DFT results

Task: estimate the LDA result for tetragonal P42/nmc Hf₀.₅Zr₀.₅O₂ with Dy substituting 12.5% of the cation sites and charge-compensating vacancies on 3.12% of the O sites (relaxed lattice parameters and positions (zero stress), one Hf₁₄Zr₁₄Dy₄O₆₂ SQS, no configurational averaging) (remark: not checked against measurements; the tetragonal cell is distorted, and is tetragonal only on average; nearer to cubic than to tetragonal; 4f levels left out).
Answer: calculated E_gap (counting any defect levels) 3.9 eV